Simulation summary

Task: estimate the GGA-PBEsol result for the band of the Mo-O stretch of O bonded to Mo (one mode per cell) at the reacting site after the step O-H* + O-MoO2Cl* → (O)2MoO2* + HCl (earlier: MoO2Cl2 binds at O-H and loses Cl as HCl) on Si(100)-(2×1):H,OH (one of each per dimer, OH at the same end of every dimer in a row) (1.2 nm² cell) (remark: not checked against measurements; the product may have lower forms; rough, from few k-points).
Answer: IIR per cell (in-plane, x + y) 50 km/mol

Q: What does rev-vdW-DF2 give for the band of the C-O stretch of CO bonded to W (the lower in wavenumber of 2 such; 2 modes per cell) at the reacting site before the step W(CO)5* → W(CO)4* + CO* (earlier: W(CO)6 dissociates at its bond to CO) on bare Ru(0001) (1.0 nm² cell) (remark: not checked against measurements)?
A: The absolute IR intensity A per cell (E-field perpendicular to the surface) is 10 km/mol.

Task: estimate the rev-vdW-DF2 result for the band of the Si-O stretch of O bonded to Hf and Si (mixed with the symmetric N-C stretch of CH3 bonded to N; the lower in wavenumber of 2 such; one mode per cell) at the reacting site after the step Hf-O-H* + SiH(NMe2)3 → Hf-O-SiH(NMe2)2* + HNMe2 (earlier: HfCl4 binds at O-H and loses Cl as HCl, then H2O replaces the grafted group's Cl with OH, releasing HCl (three times)) on hydroxylated (101) face of α-cristobalite SiO2 with 4.9 OH nm⁻² present as single silanols (1.6 nm² cell) (remark: not checked against measurements; the product may have lower forms).
Answer: absolute IR intensity A per cell (E-field perpendicular to the surface) 190 km/mol

Q: What does r2SCAN+rVV10 give for the band of the antisymmetric C-H stretch of CH2 bonded to C and Ru (2 modes per cell) at the reacting site after the step Ru(dmbd)(CO)3 → Ru(dmbd)(CO)2* + CO* (dmbd = 2,3-dimethylbutadiene) on pristine Mo(110) slab (1.1 nm² cell) (remark: not checked against measurements; the product may have lower forms)?
A: The absolute IR intensity A per cell (E-field perpendicular to the surface) is 0.9 km/mol.